1. triclinic F₆Hg₂LiTi (P1̄, triclinic): r2SCAN+U V/N 18.0 Å3/atom